{"formula": "Ti4C3", "sg": "R-3m", "case": "-1.5% equibiaxial strain in (10-10)", "xc": "PET-OMAD-S (machine-learned potential)", "E_strain [meV atom⁻¹]": 3.357, "avg. in-plane stress (+ = tension) [GPa]": -2.926}
{"formula": "BiSbAs2O10", "sg": "P-1", "case": "+2% equibiaxial strain in (100)", "xc": "WC", "calculated band gap Eg [eV]": 0.8}
{"formula": "ZrHf3Si2Ge2", "sg": "Pm", "xc": "PBEsol", "⟨d⟩ from the Hf site to its 7 NNs [Å]": 2.771}
{"formula": "h-boron nitride", "sg": "P63/mmc", "case": "-3% [11-20] uniaxial strain, lateral dimensions fixed", "xc": "GFN1-xTB (tight binding)", "E_strain [meV atom⁻¹]": 23.04, "uniaxial stress (tension positive) [GPa]": -27.54}